Task: estimate the r2SCAN+rVV10 result for the reaction HfCl4 → HfCl3* + Cl* at a full inhibitor layer of benzoic acid (bound by PhCOOH + OH* → C7H5O2* + H2O; 5.0 per nm²), less one molecule per cell, on amorphous HfO2 surface with an OH density of 6.7 nm⁻² (1.19 nm² of surface per supercell) (remark: not checked against measurements; one patch of a glass that a learned potential made; the top may be a constrained point on the way into the layer).
Answer: TS energy relative to separated reactants 0.17 eV and ΔE_TS, inhibited minus uninhibited surface, each at its best site 2.45 eV